Calculated properties

At the rVV10 level, a 2D slab of ordered W0.5Mo0.5O3 (remark: doubtful) shows an ionization potential of 8.89 eV.

According to PBE, Y2GeSiO7 (space group Cm, #8) has a cell volume per atom of 13.9 Å³/atom.

At the LAK level, PbCdMg2 (space group F-43m, #216) (at the lattice parameters of Li2CdPb) shows a DOS near E_F (about ±0.2 eV) of 0.331 states/eV per atom.

According to PBE, AlScCdTe4 (space group I-4, #82) has a formation energy of -0.62 eV per atom.